Computed values

Crystal	System	Method	Remark	Result
amorphous SiO2 with 4.1 OH/nm²	band of the N-C stretch of CH3 bonded to N (mixed with the C-C stretch of CH3 bonded to C; the lower in wavenumber of 2 such; one mode per cell) at the reacting site before the step (O)2Hf(NEtMe)2* + H2O → (O)2Hf(NEtMe)(OH)* + HNEtMe (earlier: Hf(NEtMe)4 binds at O-H and loses NEtMe as HNEtMe, then the grafted group loses NEtMe as HNEtMe to another O-H), cell area 1.5 nm²	rev-vdW-DF2	such values missed their lab check in r2SCAN+rVV10; one small patch, and a learned potential made the glass	harmonic wavenumber 978 1/cm
bare ruthenium (0001) substrate	band of the W-Cl stretch of Cl bonded to W (one mode per cell) at the reacting site after the step WCl4* → WCl3* + Cl* (earlier: WCl5 dissociates at its bond to Cl), cell area 1.0 nm²	rev-vdW-DF2	such values missed their lab check in r2SCAN+rVV10; the product may have lower forms	harmonic wavenumber 342 1/cm
(0001) face of beta-Si3N4 carrying 6.0 NH2 sites and 6.0 NH sites per nm²	band of the Si-N stretch of NH2 bonded to Si (3 modes per cell) at the reacting site before the step N-H* + Si(nPr)Cl3 → N-Si(nPr)Cl2* + HCl, cell area 1.5 nm²	PBEsol	such values missed their lab check in r2SCAN+rVV10	harmonic vibrational frequency (intensity-weighted average) 818 1/cm
H-passivated Si(100)-2×1 surface made up of H–Si–Si–H dimers	band of the umbrella of CH3 bonded to C (one mode per cell) at the reacting site after the step Si-H* + Ru(EtCp)(dmpd) → Si-Ru(EtCp)* + Hdmpd (dmpd = 2,4-dimethylpentadienyl), cell area 1.2 nm²	rev-vdW-DF2	the product may have lower forms	harmonic wavenumber 1356 1/cm